DFT results

* beta-Ga2O3 in C2/m, Rh on Ga's site, charge +1, spin 1/2, on the Ga site with 6 O at a mean 2.00 Å, about Cs symmetry, nucleus: Ga with 6 O at 1.92 to 2.13 Å, 3.12 Å from the atom with the most spin, mean of 2 alike: r2SCAN on HSE06 geometries CQ(⁶⁹Ga) 10.4 MHz, Voronoi spin population of the atom 0.001 electrons
* wurtzite gallium mononitride, Rh interstitial (Rh_i), charge 0, spin 1/2, about C1 symmetry, nucleus: Ga with 4 N at 1.91 to 1.95 Å, 4.16 Å from the atom with the most spin: DD-PBE0 on HSE06 geometries CQ(⁶⁹Ga) -4.15 MHz, Voronoi spin population of the atom 0.009 electrons